Compound; Case; Method; Remark; Result
complex of added fluorine and a trivalent silicon center (back-bonded to three C) near the interface in SiO2-covered polar-face 4H-SiC; 0.8 Å into the 4H-SiC from interface 1, the Si face, (0001), of 4H-SiC against SiO2; r2SCAN; "one site in one model; the site was built around H, so may be tight; a lower structure may be missing; not checked against measurements"; "fluorine binding energy (positive when bound, relative to the free atom) for a charge-conserving reaction at q = 0 6.07 eV; BE vs. free F atom (EF at 4H-SiC VB edge, positive = bound) 4.80 eV; E_bind(F) (isolated-atom reference, exothermic positive, EF at midgap of 4H-SiC) 6.07 eV; binding energy with respect to free atomic fluorine for a Fermi level at the 4H-SiC conduction-band edge (positive means favourable) 6.07 eV"
decomposition of adsorbed Ti(CH3)(NH2)Cl3 to adsorbed Ti(CH3)Cl3 and adsorbed NH2 on N/Ti-terminated TiN(100); -; optB88-vdW//rev-vdW-DF2; this method puts whole depositions too far uphill; reaction energy at infinite separation of the adsorbed species 0.20 eV